Formula	Symmetry	System	Functional	Remark	Result
ordered AgAlSeTe₀.₅S₀.₅	P1	at 6 GPa	PBEsol	-	softest optical mode frequency at q = 0 (negative if unstable) 14.13 cm^-1; average electronic part of the relative permittivity 8.116; polarization-averaged long-wavelength refractive index 2.849
CsRb2KH4	Cmmm	-	PBEsol	-	polycrystalline P-wave velocity 2.943 km/s; S-wave velocity of the polycrystalline material 1.790 km/s; Debye temperature derived from elastic moduli 198.6 K
Sr₃ZnIn₂	P4/mmm	-	SG4	-	electronic density of states near the Fermi level (within about 0.2 eV) 0.619 states/eV per atom
Mo₃HfCN₃	P4mm	-	HISS	-	calculated E_g 0.0 eV
Pb₃SnS₄	R3̄m	+1.2% biaxial strain in the (0001) plane	r2SCAN	-	cell parameter a 4.247 Å; unit cell dimension c 40.62 Å; ρ 6.821 g cm⁻³; mean nearest-neighbour (NN) spacing 2.971 Å; shortest bond length from S to its first coordination sphere 2.936 Å; first-shell S bond distance (max.) 2.997 Å
Mg₃Mn₃Se₄Te₂	P3m1	+3% biaxial strain in the (0001) plane	HSE06	not the ground state	calculated E_g 1.5 eV
Pb₂AlTaO₆	Fm3̄m	-3% biaxial strain in the (001) plane	LDA	-	strain energy 25.44 meV/atom; average in-plane stress (tensile positive) -12.16 GPa
Ba₂MgCu	R3m	-	PBEsol	-	electronic density of states near the Fermi level (within about 0.2 eV) 0.886 states/eV per atom; mean carrier speed at the Fermi energy 3.469 10⁵ m/s; VRH shear modulus G 4.12 GPa; Hill Young's modulus E_H 11.23 GPa; elastic stiffness constant C11 23.94 GPa; elastic stiffness constant C12 18.34 GPa
TaTe2H	R3m	-	MACE-MPA-0+D3(BJ) (machine-learned potential)	without LO-TO splitting	highest optical phonon frequency at Γ 964 cm^-1
TaVCu₆Zn₄	I4/mmm	-	HSE06	-	electronic density of states near the Fermi level (within about 0.4 eV) 0.349 states/eV per atom; highest phonon frequency at q = 0 for the cell used in the calculation 261.5 cm^-1
TiNb2TaC4	Pmmm	-	PET-MAD-S 1.6 (machine-learned potential)	-	ΔE_f -0.8 eV atom⁻¹
Sr₃SeTe₂	Immm	-	PBEsol	-	S-wave velocity of the polycrystalline material 2.214 km/s; Debye temperature derived from elastic moduli 225.9 K
Hf2AlSi2	Immm	-	HSEsol	-	calculated E_g 0.0 eV
ordered In₀.₂₅Al₀.₇₅P₀.₇₅As₀.₂₅	P3m1	-	r2SCAN	-	mean atomic volume 22 A^3/atom
ordered AlAs₀.₂₅Sb₀.₇₅	P4̄m2	-	SCAN0	-	calculated minimum vertical band gap 2.252 eV
AlB2	P6/mmm	-	PBEsol	-	ρ(300 K) 4 μΩ-cm